Formula  Space group  System  Functional  Remark  Result
Y3NiIn3Sn2(10-10) surface  P-62m, #189  thickness t = 6.5 Å  vdW-DF2  doubtful: it includes the strain energy of another functional's geometry  surface formation energy 0.54 J/m2
In3Al2BAs6  Cm  -  GGA-PBEsol  -  cell volume per atom 23.7 Å³ per atom